Simulation summary

We ran r2SCAN on LuYO2F2 (space group R3m) and found that its shear modulus is 71 GPa and its modulus of elasticity is 184 GPa.

We ran r²SCAN+rVV10 on Sc3CuGe3 (space group C2/m) and found that its shear modulus is 67 GPa and its modulus of elasticity is 165 GPa.